| formula | method | remark | highest occupied eigenvalue relative to the bulk VBM [eV] | lowest unoccupied state relative to the bulk CB minimum [eV] |
|---|---|---|---|---|
| Σ35 (513)[11-2] symmetric tilt grain boundary in diamond-cubic Si | r2SCAN | from thin grains and few k-points, so it can be tenths of an eV off | -0.04 | 0.22 |